Simulation summary

We ran PBEsol on the band of the Si-O stretch of OH bonded to Si (mixed with the bend of OH bonded to Si; one mode per cell) at the reacting site after the step O-H* + HfCl4 → O-HfCl3* + HCl on Si(100)-(2×1), with one OH and one H on each dimer, and every OH on the same side of the row (1.2 nm² cell) (remark: not checked against measurements; the product may have lower forms) and found that its infrared intensity (per cell, field normal to the surface) is 32 km/mol.
We ran PBEsol on the band of the bend of OH bonded to Si (mixed with the motion of the slab's own bonds; the lower in wavenumber of 2 such; one mode per cell) at the reacting site before the step O-H* + Si(nPr)Cl3 → O-Si(nPr)Cl2* + HCl on a-SiO2 with 4.1 surface OH sites per nm² (1.5 nm² surface cell) (remark: not checked against measurements; one small patch, and a learned potential made the glass; less sure, as it couples to atoms that were held) and found that its infrared intensity (per cell, field normal to the surface) is 21 km/mol.
We ran rev-vdW-DF2 on the band of the O-H stretch of OH bonded to two Hf (one mode per cell) at the reacting site after the step O-H* + MoO2Cl2 → O-MoO2Cl* + HCl on hydroxylated (001) face of monoclinic-phase HfO2 with bridge-bonded OH at an areal density of 7.6 nm⁻² (1.1 nm² surface cell) (remark: not checked against measurements; the product may have lower forms) and found that its infrared intensity (per cell, field normal to the surface) is 28 km/mol.
We ran PBEsol on the band of the rock of CH3 bonded to C (mixed with the skeletal bend at Mo bonded to four N; the 4th highest in wavenumber of 4 such; one mode per cell) at the reacting site after the step N-H* + Mo(NtBu)2(NMe2)2 → N-Mo(NtBu)2(NMe2)* + HNMe2 on (0001)-oriented β-Si3N4 with 6.0 NH2 and 6.0 NH surface species per nm² (1.5 nm² surface cell) (remark: not checked against measurements; the product may have lower forms; less sure, as it couples to atoms that were held; rough, from few k-points) and found that its infrared intensity (per cell, summed over both in-plane directions) is 1.0 km/mol.
When the band of the torsion of OH bonded to Ga (one mode per cell) at the reacting site before the step O-H* + SiH3(NiPr2) → O-SiH3* + HNiPr2 on a-InGaZnO4 with 6.9 surface OH sites per nm² (1.2 nm² surface cell) is calculated with rev-vdW-DF2 (remark: not checked against measurements; one small patch, and a learned potential made the glass), the infrared intensity (per cell, field normal to the surface) is 16 km/mol.